| Compound | Space group | Case | Theory | Remark | Result |
|---|---|---|---|---|---|
| SrZrTe₆ | Amm2 | ultrathin sheet, 1-layer-thick film | LDA | - | mean density of states in a window of roughly ±0.2 eV centred on EF 0.361 states/eV per atom |
| ordered NiGe₀.₅Si₀.₅ | Pmm2 | (110) surface plane, 4.5 Å thick film | PBE | - | mean density of states in a window of roughly ±0.2 eV centred on EF 0.391 states/eV per atom |
| ordered In₀.₅Ga₀.₅Se | R3m | gallium-site cadmium, site fraction 1/7 | PBE+D3(BJ) | - | unit-cell parameter a 3.932 Å; c-axis length 23.99 Å; mean distance between the dopant and its 4 nearest neighbours 2.683 Å; ΔV/V (per-atom volumes) 0.425 % |
| MnTe₂ | Pa3̄ | (001) surface plane, 9.6 Å thick film | PBE | - | net magnetic moment μ 1.1 Bohr magnetons per atom |
| Al₂B₃N₅ | C2 | (100) surface plane, 6.3 Å thick film | PBEsol | - | surface energy γ 2.4 J/m² |
| VCrCl₆ | - | ultrathin sheet | PBEsol | doubtful: the cell and its end members may not have kept one structure | ΔE_mix vs. isostructural 2D CrCl₃ and 2D VCl₃ 14.02 meV/atom |
| NbWS₂Se₂ | Pm | ultrathin sheet, 2L | r²SCAN+rVV10 | - | energy of cleavage 0.4 J/m² |
| PbGeSSe | Pmn21 | (110) surface, 7.6 Å film | PBE | - | EA 3.5 eV |
| WSi₂ | - | (110) thin film, ~9 Å thick, outermost W replaced by Ta | PBEsol | - | ⟨dNN⟩ 2.580 Å; thickness d from the bottommost to the topmost atom 6.831 Å; distance from a substituted site to the nearest host atom in the film 2.601 Å |
| CoNi | Pmmn | (001) surface plane, 4.3 Å thick film | PBEsol | - | net magnetic moment μ 1.3 Bohr magnetons per atom |
| Sb2Se2Te | - | neutral Sb vacancy (next to 6 Se) in a sheet, under -1.5% of biaxial strain in its plane, 35-atom cell, from the pure elements | r2SCAN | doubtful: it includes the strain energy of another functional's geometry | E_form 1.6 eV |
| rutile MnF₂ | - | (001) surface plane, 8.3 Å thick film | PBEsol+U | not the ground state | largest atomic spin magnetic moment 4.770 μ_B |